DFT results

1. W(110) (clean surface), reaction C2H5S* → C2H5* + S* at a full inhibitor layer of ethanethiol (bound by EtSH → C2H5S* + ½ H2; 6.1 per nm²), 1.48 nm² supercell: transition-state theory on rev-vdW-DF2//r²SCAN+rVV10 (remark: r2SCAN+rVV10 missed its lab check on layers' densities and losses; other bonds change too; the loss may only thin the layer; the product can fall back, so it assumes a further step that takes 1 s; the products may lie far above their lowest places; with estimated vibrations) log10 of the net rate per site in s⁻¹ at 150 °C, for this reaction in the absence of competing ones 3.7, log10 of the net rate per site in s⁻¹ at 250 °C, for this reaction in the absence of competing ones 2.9
2. GaN(0001), with OH on three in four of the top Ga atoms and H2O on the rest, reaction O-H* + HfCl4 → O-HfCl3* + HCl, 1.05 nm² cell, gas at 10 Pa: transition-state theory on ωB97M-V//r²SCAN+rVV10 (remark: r2SCAN+rVV10 missed its lab check on sticking probabilities; a lower path may exist; includes a surface proton's move; other bonds change too; the polar slab has an unscreened field; the slab has a lower form) log10 of the net rate per site in s⁻¹ at 150 °C, for this reaction in the absence of competing ones 4.2, log10 of the net rate per site in s⁻¹ at 250 °C, for this reaction in the absence of competing ones 4.1, log10 of the net rate per site in s⁻¹ at 350 °C, for this reaction in the absence of competing ones 4.1, log10 of the net rate per site in s⁻¹ at 450 °C, for this reaction in the absence of competing ones 4.0
3. Ru(0001) (clean surface), reaction [C5H14NSi]* + HfCp2Me2 → Me* + [C5H14NSi]Hf(C5H5)2Me* (HfCp2Me2 = bis(cyclopentadienyl)dimethylhafnium) at a full inhibitor layer of (dimethylamino)trimethylsilane (bound by SiMe3(NMe2) → SiC5H14N* + ½ H2; 1.9 per nm²), 10 Pa gas pressure, 1.57 nm² cell: transition-state theory on rev-vdW-DF2//r²SCAN+rVV10 (remark: not checked against measurements; from a constrained structure, not a true saddle; the product can fall back, so it assumes a further step that takes 1 s; with estimated vibrations) log10 of the net rate per site in s⁻¹ at 150 °C, for this reaction in the absence of competing ones -16.9, log10 of the net rate per site in s⁻¹ at 250 °C, for this reaction in the absence of competing ones -16.5, log10 of the net rate per site in s⁻¹ at 350 °C, for this reaction in the absence of competing ones -16.2
4. Si0.5Ge0.5(100)-(2×1), with one H on each dimer atom, reaction Ge-H* + SiH3Cl → Ge-SiH3* + HCl, 1.22 nm² cell, gas at 10 Pa: transition-state theory on r²SCAN+rVV10 (remark: this method missed its lab check on sticking probabilities; one random arrangement of the alloy; with estimated vibrations) log10 of the net rate per site in s⁻¹ at 150 °C, for this reaction in the absence of competing ones -15.8, log10 of the net rate per site in s⁻¹ at 250 °C, for this reaction in the absence of competing ones -12.5, log10 of the net rate per site in s⁻¹ at 350 °C, for this reaction in the absence of competing ones -10.1, log10 of the net rate per site in s⁻¹ at 450 °C, for this reaction in the absence of competing ones -8.4
5. 2×1 reconstruction of Si(100) with one NH$_2$ and one H coadsorbed on each dimer and NH$_2$ at the same end of every dimer in a row, reaction Ru(tmm)(CO)3 → Ru(tmm)(CO)2* + CO (Ru(tmm)(CO)3 = tricarbonyl(trimethylenemethane)ruthenium) at a full inhibitor layer of butanethiol (bound by BuSH + NH2* → C4H9S* + NH3; 3.4 per nm²), less one molecule per cell,, 10 Pa gas pressure, 1.18 nm² cell: transition-state theory on HSE06-D3(BJ)//r²SCAN+rVV10 (remark: not checked against measurements; an unconfirmed saddle; the separated products may be too high; with estimated vibrations) log10 of the net rate per site in s⁻¹ at 150 °C, for this reaction in the absence of competing ones -16.5, log10 of the net rate per site in s⁻¹ at 250 °C, for this reaction in the absence of competing ones -13.3, log10 of the net rate per site in s⁻¹ at 350 °C, for this reaction in the absence of competing ones -11.2
6. amorphous SiO$_2$ surface bearing 4.1 OH groups per nm², reaction O-H* + Ru(acac)3 → O-Ru(acac)2* + Hacac (Ru(acac)3 = tris(acetylacetonato)ruthenium) at a full inhibitor layer of acetic acid (bound by AcOH + OH* → C2H3O2* + H2O; 3.4 per nm²), less one molecule per cell,, 10 Pa gas pressure, 1.45 nm² cell: transition-state theory on rev-vdW-DF2//r²SCAN+rVV10 (remark: not checked against measurements; crowded by its periodic images; from a constrained structure, not a true saddle; one patch of a glass that a learned potential made; the slab has a lower form; the top may be a constrained point on the way into the layer; with estimated vibrations) log10 of the net rate per site in s⁻¹ at 150 °C, for this reaction in the absence of competing ones -14.3, log10 of the net rate per site in s⁻¹ at 250 °C, for this reaction in the absence of competing ones -12.5, log10 of the net rate per site in s⁻¹ at 350 °C, for this reaction in the absence of competing ones -11.3
7. Ge(100)-(2×1):H with one H per dimer atom, reaction Ge-H* + HfCl4 → Ge-HfCl3* + HCl, 10 Pa gas pressure, 1.28 nm² cell: transition-state theory on r²SCAN+rVV10 (remark: this method missed its lab check on sticking probabilities; with estimated vibrations) log10 of the net rate per site in s⁻¹ at 150 °C, for this reaction in the absence of competing ones -11.2, log10 of the net rate per site in s⁻¹ at 250 °C, for this reaction in the absence of competing ones -8.9, log10 of the net rate per site in s⁻¹ at 350 °C, for this reaction in the absence of competing ones -7.3, log10 of the net rate per site in s⁻¹ at 450 °C, for this reaction in the absence of competing ones -6.2
8. bare TiN(100), reaction MoO2Cl2 → MoO2Cl* + Cl* at a full inhibitor layer of CF3C2H4SH (bound by CF3C2H4SH → C3H4SF3* + ½ H2; 5.6 per nm²), 1.78 nm² cell, gas at 10 Pa: transition-state theory on optB88-vdW//r²SCAN+rVV10 (remark: not checked against measurements; from a constrained structure, not a true saddle; its electronic state is in doubt; the final products' energy is unknown; the top may be a constrained point on the way into the layer; with estimated vibrations) log10 of the net rate per site in s⁻¹ at 250 °C, for this reaction in the absence of competing ones -35.2, log10 of the net rate per site in s⁻¹ at 400 °C, for this reaction in the absence of competing ones -27.7, log10 of the net rate per site in s⁻¹ at 550 °C, for this reaction in the absence of competing ones -22.9
9. NH$_2$/NH-terminated amorphous Si$_3$N$_4$ (4.3 NH$_2$/nm², 4.3 NH/nm²), reaction N-[C6H12BO2]* + Ru(EtCp)2 → N-Ru(EtCp)* + [C6H12BO2]EtCp (Ru(EtCp)2 = bis(ethylcyclopentadienyl)ruthenium) at a full inhibitor layer of pinacolborane (bound by HBpin + H* → BC6H12O2* + H2; 1.7 per nm²), 10 Pa gas pressure, 1.16 nm² cell: transition-state theory on ωB97M-V//r²SCAN+rVV10 (remark: not checked against measurements; from a constrained structure, not a true saddle; its edge-sharing tetrahedra may be unusually reactive; one patch of a glass that a learned potential made; the final products' energy is unknown; the slab has a lower form; with estimated vibrations) log10 of the net rate per site in s⁻¹ at 150 °C, for this reaction in the absence of competing ones -65.3, log10 of the net rate per site in s⁻¹ at 250 °C, for this reaction in the absence of competing ones -53.1, log10 of the net rate per site in s⁻¹ at 350 °C, for this reaction in the absence of competing ones -44.8
10. amorphous Al2O3 with 7.2 OH per nm², reaction O-H* + MoCl5 → O-MoCl4* + HCl at a full inhibitor layer of trimethoxy(phenyl)silane (bound by SiPh(OMe)3 + H* → SiC8H11O2* + CH4O; 1.8 per nm²), 1.11 nm² cell, gas at 10 Pa: transition-state theory on rev-vdW-DF2//r²SCAN+rVV10 (remark: not checked against measurements; one patch of a glass that a learned potential made; the slab has a lower form; with estimated vibrations) log10 of the net rate per site in s⁻¹ at 250 °C, for this reaction in the absence of competing ones -5.3, log10 of the net rate per site in s⁻¹ at 400 °C, for this reaction in the absence of competing ones -4.4, log10 of the net rate per site in s⁻¹ at 550 °C, for this reaction in the absence of competing ones -3.8
11. Pt(111) (clean surface), reaction Ru(tmm)(CO)3 → C7H5O3Ru* + H* (by C-H scission; Ru(tmm)(CO)3 = tricarbonyl(trimethylenemethane)ruthenium) at a full inhibitor layer of pyridine (bound by pyridine → C5H4N* + ½ H2; 4.2 per nm²), 10 Pa gas pressure, 1.67 nm² cell: transition-state theory on r²SCAN+rVV10 (remark: not checked against measurements; assumes that the H is carried off; the inhibitors move aside, over an unknown barrier; with estimated vibrations) log10 of the net rate per site in s⁻¹ at 150 °C, for this reaction in the absence of competing ones -16.0, log10 of the net rate per site in s⁻¹ at 250 °C, for this reaction in the absence of competing ones -13.3, log10 of the net rate per site in s⁻¹ at 350 °C, for this reaction in the absence of competing ones -11.4
12. Mo(110), with half a layer of O in threefold hollows (2×1), reaction O-[C3H9Si]* + Hf(NMe2)4 → O-Hf(NMe2)3* + [C3H9Si]NMe2 (Hf(NMe2)4 = tetrakis(dimethylamido)hafnium) at a full inhibitor layer of (dimethylamino)trimethylsilane (bound by SiMe3(NMe2) → SiC3H9* + C2H6N*; 1.1 per nm²), 1.82 nm² cell, gas at 10 Pa: transition-state theory on optB88-vdW//r²SCAN+rVV10 (remark: not checked against measurements; from a constrained structure, not a true saddle; other bonds change too; the top is only an upper limit; the top may be a constrained point on the way into the layer; with estimated vibrations) log10 of the net rate per site in s⁻¹ at 150 °C, for this reaction in the absence of competing ones -22.7, log10 of the net rate per site in s⁻¹ at 250 °C, for this reaction in the absence of competing ones -19.8, log10 of the net rate per site in s⁻¹ at 350 °C, for this reaction in the absence of competing ones -17.8
13. amorphous MoO$_3$ with an OH density of 4.1 nm⁻², as a model of native Mo oxide, reaction [C2H3O2]* + MoCl5 → Cl* + [C2H3O2]MoCl4* at a full inhibitor layer of acetic acid (bound by AcOH + OH* → C2H3O2* + H2O; 4.1 per nm²), less one molecule per cell,, 10 Pa gas pressure, 1.46 nm² cell: transition-state theory on HSE06-D3(BJ)//r²SCAN+rVV10 (remark: not checked against measurements; a structure isn't fully relaxed; an unconfirmed saddle; one patch of a glass that a learned potential made; the product can fall back, so it assumes a further step that takes 1 s; the reference layer relaxed to a lower form; with estimated vibrations) log10 of the net rate per site in s⁻¹ at 250 °C, for this reaction in the absence of competing ones -7.7, log10 of the net rate per site in s⁻¹ at 400 °C, for this reaction in the absence of competing ones -9.0, log10 of the net rate per site in s⁻¹ at 550 °C, for this reaction in the absence of competing ones -9.8
14. Co(0001) (clean surface), reaction MoO2Cl2 → MoO2Cl* + Cl* at a full inhibitor layer of butylphosphonic acid (bound by BuPO3H2 → PC4H10O3* + ½ H2; 5.4 per nm²), 10 Pa gas pressure, 1.47 nm² cell: transition-state theory on optB88-vdW//r²SCAN+rVV10 (remark: not checked against measurements; from a constrained structure, not a true saddle; the inhibitors move aside, over an unknown barrier; the product can fall back, so it assumes a further step that takes 1 s; the top may be a constrained point on the way into the layer; with estimated vibrations) log10 of the net rate per site in s⁻¹ at 250 °C, for this reaction in the absence of competing ones -33.2, log10 of the net rate per site in s⁻¹ at 400 °C, for this reaction in the absence of competing ones -26.5, log10 of the net rate per site in s⁻¹ at 550 °C, for this reaction in the absence of competing ones -24.1
15. Cu(111) (clean surface), reaction C5H9O2* → C4H9* + CO2 at a full inhibitor layer of pivalic acid (bound by tBuCOOH → C5H9O2* + ½ H2; 3.4 per nm²), 1.48 nm² supercell: transition-state theory on rev-vdW-DF2//r²SCAN+rVV10 (remark: r2SCAN+rVV10 missed its lab check on layers' densities and losses; faster ways of decomposing weren't searched; with estimated vibrations) log10 of the net rate per site in s⁻¹ at 150 °C, for this reaction in the absence of competing ones -19.4, log10 of the net rate per site in s⁻¹ at 250 °C, for this reaction in the absence of competing ones -13.2, log10 of the net rate per site in s⁻¹ at 350 °C, for this reaction in the absence of competing ones -8.9, log10 of the net rate per site in s⁻¹ at 450 °C, for this reaction in the absence of competing ones -5.9
16. Co native oxide surface model: wurtzite CoO(0001), 5.7 OH/nm², all bridging, reaction C3H9Si* + H2O → C3H10OSi + H* at a full inhibitor layer of (dimethylamino)trimethylsilane (bound by SiMe3(NMe2) + H* → SiC3H9* + C2H7N; 2.8 per nm²), 10 Pa gas pressure, 1.40 nm² cell: transition-state theory on rev-vdW-DF2//r²SCAN+rVV10 (remark: r2SCAN+rVV10 missed its lab check on layers' densities and losses; a higher saddle may lie on the way; a lower path may exist; includes a rearrangement of the surface; the saddle covers only part of the step; this method nearly closes the oxide's gap; with estimated vibrations) log10 of the net rate per site in s⁻¹ at 150 °C, for this reaction in the absence of competing ones -9.7, log10 of the net rate per site in s⁻¹ at 250 °C, for this reaction in the absence of competing ones -7.8, log10 of the net rate per site in s⁻¹ at 350 °C, for this reaction in the absence of competing ones -6.5, log10 of the net rate per site in s⁻¹ at 450 °C, for this reaction in the absence of competing ones -5.6
17. hydroxylated monoclinic ZrO2(-111), with 4.5 bridging OH per nm², reaction MoCl5 → MoCl4* + Cl* at a full inhibitor layer of ethanol (bound by EtOH + OH* → C2H5O* + H2O; 4.5 per nm²), less one molecule per cell,, 1.33 nm² cell, gas at 10 Pa: transition-state theory on optB88-vdW//r²SCAN+rVV10 (remark: not checked against measurements; from a constrained structure, not a true saddle; in the adsorbed product the ligand only bridges to the surface; no saddle was found; other bonds change too; the product can fall back, so it assumes a further step that takes 1 s; with estimated vibrations) log10 of the net rate per site in s⁻¹ at 250 °C, for this reaction in the absence of competing ones 4.1, log10 of the net rate per site in s⁻¹ at 400 °C, for this reaction in the absence of competing ones 4.1, log10 of the net rate per site in s⁻¹ at 550 °C, for this reaction in the absence of competing ones 1.9
18. amorphous HfO2 with 6.7 OH per nm², reaction O-H* + LaCp3 → O-La(C5H5)2* + CpH (LaCp3 = tris(cyclopentadienyl)lanthanum), 1.19 nm² cell, gas at 10 Pa: transition-state theory on r²SCAN+rVV10 (remark: this method missed its lab check on sticking probabilities; one patch of a glass that a learned potential made) log10 of the net rate per site in s⁻¹ at 150 °C, for this reaction in the absence of competing ones 4.1, log10 of the net rate per site in s⁻¹ at 250 °C, for this reaction in the absence of competing ones 4.1, log10 of the net rate per site in s⁻¹ at 350 °C, for this reaction in the absence of competing ones 4.1, log10 of the net rate per site in s⁻¹ at 450 °C, for this reaction in the absence of competing ones 4.0
19. bare cubic TaN(100), distorted, reaction [C5H4N]* + MoO2Cl2 → Cl* + [C5H4N]MoO2Cl* at a full inhibitor layer of pyridine (bound by pyridine → C5H4N* + ½ H2; 5.2 per nm²), 1.54 nm² cell, gas at 10 Pa: transition-state theory on r²SCAN+rVV10 (remark: not checked against measurements; a higher saddle may lie on the way; from a constrained structure, not a true saddle; the adsorbed precursor is ionized, so this holds only at about one per cell; the ideal slab's distortion is peculiar to this cell; the product can fall back, so it assumes a further step that takes 1 s; the reference layer relaxed to a lower form; the top is only an upper limit; the top may be a constrained point on the way into the layer; with estimated vibrations) log10 of the net rate per site in s⁻¹ at 250 °C, for this reaction in the absence of competing ones -29.3, log10 of the net rate per site in s⁻¹ at 400 °C, for this reaction in the absence of competing ones -26.1, log10 of the net rate per site in s⁻¹ at 550 °C, for this reaction in the absence of competing ones -24.1
20. disordered RuO$_2$ layer on Ru(0001), with 3.8 OH per nm² (a model of ruthenium's native oxide), reaction RuCpEt(CO)2 → RuC7H5O2* + C2H5* (RuCpEt(CO)2 = dicarbonyl(cyclopentadienyl)(ethyl)ruthenium), 10 Pa gas pressure, 1.57 nm² cell: transition-state theory on rev-vdW-DF2//r²SCAN+rVV10 (remark: this method missed its lab check on sticking probabilities; its electronic state is in doubt; one patch of a glass that a learned potential made) log10 of the net rate per site in s⁻¹ at 150 °C, for this reaction in the absence of competing ones -6.0, log10 of the net rate per site in s⁻¹ at 250 °C, for this reaction in the absence of competing ones -4.9, log10 of the net rate per site in s⁻¹ at 350 °C, for this reaction in the absence of competing ones -4.1, log10 of the net rate per site in s⁻¹ at 450 °C, for this reaction in the absence of competing ones -4.8
21. Mo(cht)(CO)$_2$*-decorated amorphous Ta$_2$O$_5$ (4.7 OH per nm²), made by Mo(cht)(CO)$_3$ → Mo(cht)(CO)$_2$* + CO, reaction Mo(cht)(CO)2* + H2 → Mo(cht)(CO)(H2)* + CO, 10 Pa gas pressure, 1.27 nm² cell: transition-state theory on HSE06-D3(BJ)//r²SCAN+rVV10 (remark: not checked against measurements; one patch of a glass that a learned potential made; the ligand could probably leave far faster unaided; the slab has a lower form; with estimated vibrations) log10 of the net rate per site in s⁻¹ at 150 °C, for this reaction in the absence of competing ones -14.2, log10 of the net rate per site in s⁻¹ at 250 °C, for this reaction in the absence of competing ones -10.2, log10 of the net rate per site in s⁻¹ at 350 °C, for this reaction in the absence of competing ones -7.6, log10 of the net rate per site in s⁻¹ at 450 °C, for this reaction in the absence of competing ones -5.6